Calculated properties

1. Na2K2PoSe [P4/nmm, #129]: LDA lowest optical-branch frequency at the BZ center (negative for an imaginary mode) 26.22 cm⁻¹
2. SnCu4Ag [F-43m, #216]: SevenNet-l3i5 (machine-learned potential) lowest optical-branch frequency at the BZ center (negative for an imaginary mode) 65.01 cm⁻¹
3. WNa2Br6 [Fm-3m, #225]: PBEsol lowest optical-branch frequency at the BZ center (negative for an imaginary mode) -60.79 cm⁻¹
4. CdZn4SeTe4 [Cm]: SevenNet-l3i5 (machine-learned potential) lowest optical-branch frequency at the BZ center (negative for an imaginary mode) 25.01 cm⁻¹
5. SnS2, isolated sheet, -2.4% biaxial strain in its plane: LDA lowest optical-branch frequency at the BZ center (negative for an imaginary mode) 200.0 cm⁻¹
6. Cd3Pd4 [R-3, #148]: PBEsol lowest optical-branch frequency at the BZ center (negative for an imaginary mode) 56.37 cm⁻¹
7. CuV3 [Pm-3m, #221]: PET-OMAD-S (machine-learned potential) lowest optical-branch frequency at the BZ center (negative for an imaginary mode) 191.0 cm⁻¹
8. CuEuSH [P4/nmm, #129]: SevenNet-l3i5 (machine-learned potential) lowest optical-branch frequency at the BZ center (negative for an imaginary mode) 60.25 cm⁻¹